First-principles data

Q: What does HSE06+D3 give for Sb2 Se2 Te1 in R3m, rhombohedral (applied [11-20]–[1-100] shear of +2.25%)?
A: The calculated band gap E_g is 0.63 eV.

Q: What does HSE06+D3 give for C7H4Br2O in P21/m (+3% biaxial strain in the (010) plane)?
A: The calculated band gap E_g is 2.92 eV.